{"compound": "BeBrCl", "space_group": "Ima2", "method": "rSCAN", "remark": "doubtful: it includes the strain energy of another functional's geometry", "ΔH_mix relative to BeCl2 (Ibam) and BeBr2 (Ibam) [meV atom⁻¹]": 1.955}